Computed values

amorphous Si3N4 surface bearing 4.3 fluorine atoms and 4.3 NH groups per square nanometer, etch step (*N)3SiF + H(g) → (*N)2SiHF + *N• (H• breaking the Si-N back bond, from the Si side), initial bond lengths at the reacting Si: Si–F 1.58, Si–N 1.73, 1.77 and 1.80 Å, cleaved bond 1.80 Å, 1.16 nm² supercell by r2SCAN+rVV10 (remark: one patch of a glass that a learned potential made; one site of one small amorphous model; the surface is metastable, as it has a lower form) -> Si-H distance at the transition state (a bond that the reaction forms) 1.58 Å, Si-N distance at the transition state (a bond that the reaction breaks) 2.22 Å, lower bound on the transition state's imaginary frequency 200 cm-1
Si(100)-(2×1):Br with Br–Si–Si–Br dimers, reacted AlMe3 (split into C2H6AlBr (with Br from the slab, with no bond to the surface) and CH3 (on Si)), at a coverage of 0.85/nm² by r2SCAN on r2SCAN+rVV10 geometries (remark: other products may be lower) -> shift of the vacuum level by the adsorbate (relative to the adsorbate-free surface) -0.06 eV
bare (010) β-Ga2O3, Mo atom (in ClMoO2; bonded to 2 O and Cl, and to 2 O of the surface) of reacted MoO2Cl2 (split into ClMoO2 (on Ga and O) and Cl (on Ga)), at a coverage of 0.73/nm² by r2SCAN ΔSCF on r2SCAN+rVV10 geometries (remark: not checked against measurements; the surface is metastable, as it has a lower form; other products may be lower; less sure, as electrons probably drifted into a level that the hole pulls down; less sure for a transition metal in a compound) -> core-level Mo 3d5/2 binding-energy shift (relative to Mo bonded to 2 O and 2 Cl in gaseous MoO2Cl2) -1.28 eV, final-state (screening) part of the Mo 3d5/2 shift (relative to Mo bonded to 2 O and 2 Cl in gaseous MoO2Cl2) -1.71 eV
fluorinated α-Al2O3(0001) with 10.2×10¹⁴ F/cm², reaction Al* + 3 F* + en(g) → Al vacancy + AlF3(en)(g) (en = ethylenediamine) at a top Al atom (originally bonded to 3 F and 3 O), for a reconstructed variant of the surface, lateral cell area 1.37 nm² by RPBE//r2SCAN+rVV10 (remark: not checked against measurements; the surface has many rebuilt forms, and lower ones may exist) -> overall reaction energy per atom removed 1.24 eV
H-decorated V_O near the interface between the (001) face of monoclinic HfO2 and amorphous SiO2, defect depth 5.9 Å from interface 1, host m-HfO2 by hybrid DFT (HSE06) (remark: one site in one model; includes a wider rearrangement of the stack; its depth differs with its charge; this method missed its lab check) -> transition level above valence band of monoclinic HfO2 (+1/-1) 5.17 eV
a Ge dangling bond (backed by two Ge and one Si) near the interface of SiO2 on relaxed Si0.25Ge0.75(001), 0.5 Å into the Si0.25Ge0.75 from interface 2, total charge 0, reaction: Ge-H + HF → Ge-F + H2 by r2SCAN+rVV10 + transition-state theory with a kT/h prefactor (remark: one path at one site in one model; not checked against measurements) -> log10 of the zero-point-corrected forward rate per second (at 125 °C) -5.5, log10 of the zero-point-corrected forward rate per second (at 400 °C) 2.3
monoclinic ZrO2 in P21/c, O–Si defect pair (O_i–Si_Zr), charge -1, spin 1/2, about C1 symmetry, nucleus: O with 4 Zr at 2.15 to 2.26 Å and 1 O at 2.37 Å, 3.95 Å from the atom with the most spin by PBEsol on HSE06 geometries (remark: this charge is never the stable one) -> isotropic ¹⁷O hyperfine coupling a -4.55 MHz, axial ¹⁷O hyperfine coupling b (A∥ = a + 2b) -3.41 MHz, quadrupole coupling eQVzz/h of ¹⁷O 1.14 MHz, net spin on the atom (in its Voronoi cell) 0.020 electrons
Al1 C1 V2 in P63/mmc, vacancy-mediated migration of Mn, replacing aluminum, with an aluminum-site vacancy as its partner by DFT (r2SCAN) (remark: not checked against measurements) -> solute-vacancy binding energy (positive if they attract) -0.06 eV
SiO2/4H-SiC (polar faces), C atom (bonded to 4 Si at 1.85 to 2.14 Å; 3.0 Å from the defect's centre; 3.9 Å into the 4H-SiC from the interface at the Si face (0001) of 4H-SiC) at a C vacancy (charge -2; 6.4 Å into the 4H-SiC from the interface at the Si face (0001) of 4H-SiC) in a stack by HSE06 ΔSCF (remark: atoms' shifts narrowly missed their lab check; one small model of the interface) -> core-level C 1s binding-energy shift (relative to the mean line inside the 4H-SiC without the defect) -1.37 eV
amorphous multicomponent oxide with In, Ga and Zn cations in a mole ratio of 1:2:1, O atom (bonded to 1 In and 2 Ga; 2.45 Å from the defect) at an O vacancy (charge 0; the missing O was bonded to 1 In and 2 Ga; nearest metals Ga at 1.6 Å, In at 1.9 Å, Ga at 2.4 Å, Zn at 2.8 Å and In at 3.6 Å) by DFT (r2SCAN) (remark: such values missed their lab check; a learned potential made the glass) -> quadrupole coupling C_Q of ¹⁷O 6.46 MHz, field-gradient asymmetry η 0.49
amorphous In-Ga-Zn oxide (In:Ga:Zn = 1:4:1), O atom (bonded to 3 Ga at 1.83 to 2.04 Å), defect-free, quenched sample 5 by LAK on r2SCAN geometries (remark: such values missed their lab check; a learned potential made the glass) -> quadrupole coupling C_Q of ¹⁷O 3.97 MHz
amorphous GeO2, reaction Ge-O + CH3OH → Ge-OCH3 + H-O of one molecule with one Ge-O bond, at one 1.76 Å bond picked as typical, with the attacked Ge bonded to 4 O, and the leaving O to 2 Ge at an angle of 116° to the bond by r2SCAN+rVV10 (remark: a learned potential made the glass) -> zero-point correction to the energy of the molecule beside the bond before it reacts (relative to the free gas and the empty glass) 0.11 eV, zero-point correction to the reaction energy (from the free gas and the empty glass) 0.07 eV
Si0.5Ge0.5(100)-2×1 with 1 ML of H (one on every dimer atom), surface Ge atom (bonded to H and 2 Ge, and to C of the adsorbate; 0.1 Å above the adsorbate-free surface's top heavy atom) beside reacted C2H2 (inserted into a surface Ge-Si bond), at a coverage of 0.82/nm² by r2SCAN+rVV10 (remark: one random arrangement of the alloy; other products may be lower) -> bond length Ge-H 1.54 Å, shortest bond length Ge-Ge 2.43 Å, longest bond length Ge-Ge 2.44 Å, bond length Ge-C (to the adsorbate) 1.95 Å
amorphous Ga-Zn oxide (Ga:Zn = 1:5), Zn atom (bonded to 4 O; 3.40 Å from the defect) at an O vacancy (charge 0; the missing O was bonded to 2 Ga and 1 Zn; nearest metals Ga at 1.6 Å, Ga at 1.8 Å, Zn at 2.5 Å, Zn at 3.0 Å and Zn at 3.4 Å) by LAK on r2SCAN geometries (remark: such values missed their lab check; a learned potential made the glass) -> quadrupole coupling C_Q of ⁶⁷Zn 26.2 MHz
bare rutile SnO2(110), ordered monolayer of the thiol C11H25NS (R-SH → RS* + H*, R = 11-aminoundecyl, H* on a surface anion), 4.66 molecules per nm², 2 per cell by BEEF-vdW on rev-vdW-DF2 geometries (remark: not checked against measurements; sensitive to the slab's thickness) -> reaction energy per molecule (from the uncoated surface and the gas, negative if favourable) -1.65 eV
ScAl7N8 in Cm, Mn on Al's site, an ordered alloy, on the 2a site with 4 N neighbours at a mean 1.91 Å by DFT (r2SCAN) -> local moment on the Mn atom (charge 0, in its PAW sphere) 3.58 μB, local moment on the Mn atom (charge -1, in its PAW sphere) 4.26 μB